| Compound | Symmetry | Case | Method | Remark | Change in relaxed cleavage energy per lithium atom (energy of segregation from the crystal to the cleaved surface, negative means embrittlement) [eV] | Relative change in relaxed work of separation with respect to the pure crystal [%] |
|---|---|---|---|---|---|---|
| Mo | Im-3m | (100) cleavage through a layer of substitutional Li on Mo sites, 2.52 Li per nm² or 1 per 4 primitive cells of the plane, neutral cell, cut between atomic planes 1.58 Å apart | r2SCAN+rVV10 on r2SCAN geometries | the same calculation in r2SCAN missed its lab check; r2SCAN probably overstates the clean faces' magnetism | -2.69 | -14.5 |